| compound | space group | functional | remark | result |
|---|---|---|---|---|
| C4H5AgN4O3 | P2_1, monoclinic | r2SCAN+rVV10 | - | convex hull distance ΔE_hull 422 meV/atom; cohesive energy 4.47 eV atom⁻¹; crystallographic density D_x 2.61 g cm⁻³ |
| Mg6Ga5Al | Immm | r2SCAN | - | second-order elastic constant C44 24.7 GPa; second-order elastic constant C55 32.6 GPa; second-order elastic constant C66 27.5 GPa |
| YSc2Pd4In | R-3m | r2SCAN | metallic, and in good metals electrons carry most of the heat | B/G 3.51; longitudinal sound velocity v_L 4.44 km/s; S-wave velocity V_S 2.02 km/s; Debye-averaged speed of sound 2.27 km/s; θ_D 256 K; amorphous limit of the lattice thermal conductivity 0.67 W/mK |
| silver copper vanadium selenide AgCu2VSe4 | P-42m, tetragonal | r2SCAN shifted to the HSE06 gap | - | calculated optical absorption onset relative to E_g 0.47 eV; direct absorption edge (α = 10 μm⁻¹) 2.26 eV; linear absorption coefficient (direct transitions, 589 nm) 1.4 per μm; ideal solar cell efficiency for a 0.5 μm thick absorber with direct absorption only 15.5 % |
| Ge2 Pt6 Si1 | P-62m, hexagonal | r2SCAN | - | DOS at E_F with SOC 0.21 per eV per atom |
| C4H12Cl3CuN2 | C2/c, monoclinic | r2SCAN+rVV10 shifted to the HSE06 gap | - | direct absorption edge (α = 1 μm⁻¹) 4.87 eV; calculated optical absorption onset relative to E_g 0.15 eV; direct absorption edge (α = 10 μm⁻¹) 6.58 eV; linear absorption coefficient (direct transitions, 589 nm) 0.00 per μm; ideal solar cell efficiency for a 0.5 μm thick absorber with direct absorption only 0.0 % |
| Cl8 Ge2 Mn1 Na1 | P-1, triclinic | HSE06 | - | calculated band-gap energy 1.21 eV |
| gold indium antimonide Au3InSb2 | I4/mmm, tetragonal | r2SCAN | - | ρλ product along the least favorable axis 34.2 ×10⁻¹⁶ Ω m² |
| TaVP4 | Cm | r2SCAN | - | optical dielectric constant (real part, 633 nm) 18; imaginary permittivity ε″ at 633 nm 18 |
| indium titanium fluoride InTiF4 | C2/c, monoclinic | r2SCAN+U shifted to the HSE06 gap | - | n(589 nm) nearly ⊥ bc 1.80; refractive index along the b axis at 589 nm 1.85; refractive index at 589 nm at 3° to the c axis 1.95 |
| starovaite (KCu5V3O13) | - | r2SCAN+U | - | K 3p orbital occupancy per atom 6.0; K 3p-band center vs. VBM (occupied states) -11.36 eV; Cu 3d orbital occupancy per atom 9.2; Cu 3d-band center vs. VBM (occupied states) -3.31 eV; V 3d orbital occupancy per atom 2.9; V 3d-band center vs. VBM (occupied states) -3.42 eV |
| gadolinium yttrium tantalum oxide Gd2YTaO7 | Cmcm, orthorhombic | r2SCAN | - | net magnetic moment μ 0.00 μ_B/atom |
| Sc2NiRu5B2 | P4/mbm | r2SCAN | - | interband contribution to ε_2 at 0.5 eV 92; interband contribution to ε_2 at 0.75 eV 54; interband contribution to ε_2 at 1 eV 57; interband contribution to ε_2 at 1.25 eV 48; interband contribution to ε_2 at 1.5 eV 47; interband contribution to ε_2 at 2 eV 19 |
| CrRh6Pd intermetallic | P4/mmm, tetragonal | r2SCAN | - | Cr–Rh nearest-neighbor distance 2.66 Å; first-neighbor distance r(Rh–Rh) 2.66 Å; Rh–Pd nearest-neighbor distance 2.69 Å |
| Ba2MnInSe5 | Cmc21 | r2SCAN+rVV10 | - | ΔH_f -1.44 eV atom⁻¹ |
| Sc3IrPd2Sn3 intermetallic | P-62m, hexagonal | r2SCAN | - | Sc 3d orbital occupancy per atom 1.8; occupied Sc 3d band center relative to the Fermi level -2.13 eV; Ir 5d orbital occupancy per atom 8.2; occupied Ir 5d band center relative to the Fermi level -2.92 eV; Pd 4d orbital occupancy per atom 9.3; occupied Pd 4d band center relative to the Fermi level -3.55 eV |